Computed values

| Compound | Space group | Theory | Lightness in the CIE L*a*b* color space | CIELAB a* | b* value | C*_ab |
|---|---|---|---|---|---|---|
| orthorhombic Ca2CuAl | Amm2, no. 38 | r²SCAN | 83 | -1 | -1 | 1 |
| monoclinic Cu2RhSe2S | C2/m, no. 12 | r²SCAN | 73 | -3 | 6 | 6 |
| orthorhombic La6YAg5 | Cmmm, no. 65 | r²SCAN | 82 | -1 | 10 | 10 |
| monoclinic Ti2NbPd8 | C2/m, no. 12 | r²SCAN | 80 | 1 | 0.00 | 1 |
| hexagonal Hf3B2Bi | P6_3/mmc, no. 194 | r²SCAN | 78 | 1 | 8 | 8 |
| CaLaMg | P4/nmm | r²SCAN | 85 | 0.00 | 7 | 7 |
| Sr2MgCu3Ga4 | P-4m2 | r²SCAN | 88 | -7 | 21 | 22 |
| hexagonal ErAgPb | P-62m, no. 189 | r²SCAN | 77 | -1 | -3 | 3 |
| monoclinic LuY3S4 | C2/m, no. 12 | r²SCAN | 91 | -4 | 28 | 29 |
| Ca2Rh2AsP | Pmc21 | r²SCAN | 75 | -3 | -1 | 3 |
| orthorhombic YSn2 | Cmmm, no. 65 | r²SCAN | 79 | 1 | 1 | 2 |
| hexagonal Sc4SnSbN2 | P-6m2, no. 187 | r²SCAN | 78 | 0.00 | 6 | 6 |
| tetragonal Ti2MoAl | P4/mmm, no. 123 | r²SCAN | 79 | 0.00 | 2 | 2 |
| monoclinic Cu3Ag | C2/m, no. 12 | r²SCAN | 86 | 2 | 10 | 10 |
| Pt5AgP | P4/mmm | r²SCAN | 84 | 1 | 7 | 7 |
| tetragonal Ru3AlGe2 | P4/mmm, no. 123 | r²SCAN | 71 | -3 | -6 | 7 |